Simulation summary

amorphous InGaO_x (In/Ga = 3/1), O atom (bonded to 2 In and 2 Ga; 3.93 Å from the defect) at an O vacancy holding one H (charge +1; as H on metal; the missing O was bonded to 3 In and 1 Ga; nearest metals Ga at 2.0 Å, In at 2.1 Å, In at 2.2 Å, In at 2.4 Å and In at 3.6 Å) | r²SCAN (remark: not checked against measurements; a learned potential made the glass; without the cell's charged background, about 0.2 eV higher per unit of positive charge; with the core hole its sign may differ) | initial-state O 1s binding-energy shift (relative to its element's mean in the defect-free film) -0.23 eV | initial-state O 1s binding-energy shift (relative to the same atom without the defect) 0.14 eV
HCl + Mo(O)₂(OH)(NHMo(O)₂(OH)) → Mo(O)₂(OH)(NH₂) + Mo(O)₂Cl(OH) (in water), pure water as a continuum only, non-dissociated solutes at 1 mol/L | LC-ωPBE-D3(BJ)/SMD//B3LYP-D4 (remark: checked against only a few measurements) | Gibbs energy of reaction at 25 °C -76.0 kJ/mol